DFT results

GGA-PBEsol predicts that MgBa$_2$S$_3$ (space group Immm) has a density of 4.044 g/cm³, a mean distance to the nearest neighbour of 2.855 Å, a lattice constant a of 4.140 Å, a lattice constant b of 6.163 Å, a lattice constant c of 12.72 Å and a mean distance from the Mg site to its 6 nearest neighbours of 2.837 Å. HSE gives RhAgS$_2$ (space group R$\bar{3}$m) (keeping the AuRhS$_2$ lattice) a calculated smallest direct gap of 2.334 eV. r²SCAN predicts that In2Al2N3As (space group Cmm2) (at 4.5 GPa) has a lowest optical phonon at the zone centre (negative if imaginary) of 91.87 cm⁻¹. LDA predicts that L12 Ir$_3$Ta (space group Pm$\bar{3}$m) (at 2 gigapascals) has a lowest optical phonon at the zone centre (negative if imaginary) of 133.1 cm⁻¹. GGA-PBEsol gives ordered Ru$_2$Ge$_{0.5}$Si$_{0.5}$ (space group P4/mmm) a lowest optical phonon at the zone centre (negative if imaginary) of 91.83 cm⁻¹. HSE predicts that ordered CsBa$_{0.25}$Sr$_{0.75}$Bi (space group I$\bar{4}$2m) ((001) in-plane biaxial strain of -1.6%) has a strain normal to the (001) plane of 1.418 %. HSE predicts that Au2GeS3 (space group Cmc21) has a calculated smallest direct gap of 2.306 eV. HSE gives IrLiRb$_2$Cl$_6$ (space group I4/m) a calculated band gap of 3.00 eV. GGA-PBEsol gives CaGaAlSe2S2 (space group P21) (+0.8% biaxial strain in the (010) plane) (remark: without LO-TO splitting) a highest zone-center phonon of 439 cm⁻¹. r²SCAN gives Ga2PSb (space group C2/m) (remark: without LO-TO splitting) a highest zone-center phonon of 180 cm⁻¹. r²SCAN gives CsAgSe (space group P4/nmm) a formation energy of -0.78 eV per atom. PBEsol+DMFT gives Pd$_3$V (space group R$\bar{3}$m) a largest lasting moment of a d shell in the paramagnet of 1.716 μB, a largest instantaneous moment of a d shell of 2.438 μB and a mass enhancement of the quasiparticles of 2.567.